crystal & symmetry & case & functional & result \\
\hline
InZnPd$_{2}$ & P4/mmm, #123 & neutral vacant In site, periodic cell with 32 atoms & r2SCAN+SOC & density of states within about 0.4 eV of the Fermi energy 0.381 states/eV per atom \\
AlCu$_{5}$Ag$_{6}$ & Amm2, #38 & neutral O at an interstitial site, periodic cell with 36 atoms & HSE06 & density of states within about 0.4 eV of the Fermi energy 0.227 states/eV per atom \\
Sn$_{4}$AlAg$_{3}$Ca$_{2}$ & P$\bar{4}$m2, #115 & - & HISS & density of states within about 0.4 eV of the Fermi energy 0.169 states/eV per atom \\
Pd$_{3}$Pt$_{3}$GeSi$_{2}$ & P3, #143 & neutral O at an interstitial site, periodic cell with 27 atoms & HSE06 & density of states within about 0.4 eV of the Fermi energy 0.234 states/eV per atom \\
WMoTe$_{4}$ & Pmn2$_{1}$, #31 & - & rVV10 & density of states within about 0.4 eV of the Fermi energy 0.326 states/eV per atom; ΔH$_{mix}$ relative to MoTe$_{2}$ (P21/m) and WTe$_{2}$ (P21/m) -0.006 meV atom⁻¹ \\
Bi$_{2}$Pd$_{4}$Ca & P4$_{2}$/mnm, #136 & - & HSE06 & density of states within about 0.4 eV of the Fermi energy 0.396 states/eV per atom \\
Hf$_{2}$Sc$_{3}$N$_{4}$ & C2/m, #12 & - & HSE06 & density of states within about 0.4 eV of the Fermi energy 0.254 states/eV per atom \\
CaIrGa4 & Pmma & - & PBEsol & density of states within about 0.4 eV of the Fermi energy 0.260 states/eV per atom; modulus of rigidity (Hill average) 47.86 GPa; Hill-averaged Young's modulus 121.8 GPa; Poisson's ratio ν$_{H}$ in the Hill approximation 0.273; longitudinal acoustic velocity (polycrystalline average) 4.412 km s⁻¹; aggregate shear-wave velocity V$_{S}$ 2.465 km s⁻¹ \\
CuAu$_{3}$La$_{2}$ & Pmm2, #25 & neutral antisite Cu on the Au sublattice (next to 3 Au), periodic cell with 24 atoms & HSE06 & density of states within about 0.4 eV of the Fermi energy 0.568 states/eV per atom \\
RuO$_{2}$ & Pa$\bar{3}$, #205 & Bi at the Ru position, 1 out of 8 & vdW-DF-cx & density of states within about 0.4 eV of the Fermi energy 0.600 states/eV per atom \\
IrO$_{2}$ & Pa$\bar{3}$, #205 & P at the O position, 1 out of 16 & r2SCAN & density of states within about 0.4 eV of the Fermi energy 0.580 states/eV per atom \\
face-centered cubic Pd & - & substitutional Zr impurity, 1 out of 27 & r2SCAN & density of states within about 0.4 eV of the Fermi energy 1.417 states/eV per atom \\
WHfSi & Pnma, #62 & Ti at the Hf position, 1 out of 8 & HSE06 & density of states within about 0.4 eV of the Fermi energy 0.313 states/eV per atom \\
Ga$_{4}$Pd$_{3}$Ba & P4/mmm, #123 & Au at the Pd position (8-fold site), x_Au = 8.33% & HSE06 & density of states within about 0.4 eV of the Fermi energy 0.363 states/eV per atom \\
SnW$_{3}$S$_{4}$Se$_{4}$ & Pm, #6 & As at the S position (site 1 of 4), 1 out of 8 & GFN1-xTB (tight binding) & density of states within about 0.4 eV of the Fermi energy 0.456 states/eV per atom \\
CeCu2In & Fm-3m & Fe substituting for Cu, 1 in 16 & PBEsol & density of states within about 0.4 eV of the Fermi energy 1.930 states/eV per atom; highest spin magnetic moment among all atomic sites 2.178 Bohr magnetons \\